DFT results

DD-PBE0 on HSE06 geometries run on monoclinic hafnia (P2_1/c, #14), Sc on the Hf site complexed with Nb on the Hf site, charge +1, spin 1/2, about C1 symmetry, nucleus: Sc with 7 O at 2.12 to 2.28 Å, part of the defect, 2.19 Å from the atom with the most spin finished: Voronoi spin population of the atom = -0.007 electrons
DD-PBE0 on HSE06 geometries run on silicon-I, Cr in an interstitial position complexed with an In substitutional, charge 0, spin 5/2, about C3v symmetry, nucleus: Si with 4 Si at 2.32 to 2.42 Å and 1 Cr at 2.50 Å, 2.5 Å from the atom with the most spin, mean of 3 alike finished: Voronoi spin population of the atom = 0.105 electrons
PBEsol on HSE06 geometries run on 4H-silicon carbide (P6_3mc, #186), vanadium on the Si site complexed with P on the Si site, 4H polytype, charge +1, spin 1/2, on the quasi-cubic site of Si and the quasi-cubic site of Si, about C1 symmetry, nucleus: P with 4 C at 1.78 to 1.82 Å, part of the defect, 3.12 Å from the atom with the most spin finished: Voronoi spin population of the atom = 0.015 electrons
r2SCAN on HSE06 geometries run on HZO (Pc, #7), Ga on the Hf site complexed with F on the O site, polar orthorhombic phase, Hf and Zr in alternate (001) planes, charge -1, spin 1/2, on the O site with 2 Hf and 1 Zr at a mean 2.11 Å, about C1 symmetry, nucleus: Hf with 7 O at 2.04 to 2.26 Å, 3.5 Å from the atom with the most spin (remark: this charge is never the stable one) finished: Voronoi spin population of the atom = 0.006 electrons